DFT results

Compound & Space group & System & Functional & Result \\
\hline
Sc$_{4}$Au$_{2}$AgGa(11-20) slab & #166 & 9.5 Å thick & PET-OMat-S (machine-learned potential) & surface energy 1.04 J/m² \\
V$_{5}$W$_{4}$Ru(110) slab & #123 & 8.6 Å thick & DFT-HSE06 & theoretical band gap 0.00 eV \\
Au$_{3}$VSe$_{4}$ & #215 & - & TPSSh & theoretical band gap 1.14 eV \\
K2AlF6 & - & (10-10) film, about 10 Å thick (on the ordered crystal's own axes), with Na for the outermost K & DFT (LDA) & density of states within about 0.2 eV of the Fermi level 1.229 states/eV per atom \\